First-principles data

- LuNi₄Al in F4̄3m: PBEsol electrical resistivity at 300 K 28.1 μΩ·cm
- SnPb2CGe2 in I-4m2, +3.6% shear strain between [001] and [110]: PBEsol lowest zone-center optical phonon frequency (negative if imaginary) 33.58 cm-1
- BaMgHg₂Al₂ in P3̄m1: PBEsol lowest zone-center optical phonon frequency (negative if imaginary) 40.80 cm-1
- Y3CuSnS7 in P63, +3% biaxial strain in the (0001) plane: PBEsol ε(0) 18.8
- VCrB₂ in Amm2: r2SCAN density of electronic states g(E) within roughly 0.2 eV on either side of the Fermi level 0.520 states/eV per atom, average band velocity magnitude at E_F 3.662 10⁵ m/s
- Ca₂MoInN in P4/mmm: r2SCAN E_f -0.47 eV atom⁻¹
- Na₃In₂GaO₆ in P3̄1m, ε_[0001] = +1%, uniaxial: MACE-MPA-0 (machine-learned potential) strain energy E_s 0.741 meV/atom, stress along the uniaxial loading direction (positive for tension) 1.891 GPa
- CdZnS₂ in P4̄m2, under 1.5 GPa: r2SCAN volumetric change -2.086 %
- K₂BaSnI₆ in R3: mTASK calculated E_g 4.11 eV
- Bi₄S₄Br₂ICl in Fmm2: r²SCAN+D4+SOC V/N 31.9 Å³ per atom
- GaSc₃InN₅ in Imm2: PBEsol (remark: doubtful) CBM effective mass 0.44 m_e
- MgCu₂SnSe₃Te in Cm: N12 (remark: without LO-TO splitting) maximum zone-center phonon frequency (no LO-TO splitting) 279 cm-1
- Ta3NbCo4Si4 in P-43m: PBEsol V/N 14.4 Å³ per atom
- Rb₂KTlI₄ in P2/m: LDA (VWN) calculated direct gap E_g,dir 3.276 eV
- ZrPd3Si2 in P6/mmm: r2SCAN calculated E_g 0.00 eV
- SiO₂ (silica) in I4̄2d, ε_[110] = +3%, uniaxial: r2SCAN lowest zone-center optical phonon frequency (negative if imaginary) 120.9 cm-1, one-third of the trace of the high-frequency dielectric tensor 2.118, mean long-wavelength refractive index 1.455; vs experiment: unstrained SiO2 (amorphous): electronic permittivity 2.25; unstrained SiO2 (amorphous, fused silica): refractive index 1.484 (at 313.2 nm)